Computed values

Ti₃ON (space group Imm2), spin polarisation off | r2SCAN | E_form: -1.94 eV/atom
ScSbO₄ (space group I-4m2) | r2SCAN | E_form: -2.51 eV/atom